With PBEsol on HSE06 geometries, we obtain for a Ge dangling bond (backed by two Ge and one O) with added F (charge 0; 0.1 Å into the Ge from the interface; nearest its centre are F at 0.9 Å, Ge at 0.9 Å and O at 2.1 Å) in a stack of GeO2/Ge(001) (remark: atoms' shifts narrowly missed their lab check; one small model of the interface) a defect-induced initial-state ΔE_B(Ge 2p) for one atom at a distance of 0.9 Å from the defect center of 0.30 eV, a defect-induced initial-state ΔE_B(O 1s) for one atom at a distance of 2.1 Å from the defect center of 0.06 eV, a defect-induced initial-state ΔE_B(Ge 2p) for one atom at a distance of 2.8 Å from the defect center of 0.09 eV, a defect-induced initial-state ΔE_B(O 1s) for one atom at a distance of 2.9 Å from the defect center of -0.10 eV, a defect-induced initial-state ΔE_B(O 1s) for one atom at a distance of 3.0 Å from the defect center of -0.18 eV and a defect-induced initial-state ΔE_B(Ge 2p) for one atom at a distance of 3.1 Å from the defect center of 0.09 eV.